First-principles data

HSE run on Ag1 In1 Ni2 Sb1 [P3m1] finished: computed E_gap = 0.00 eV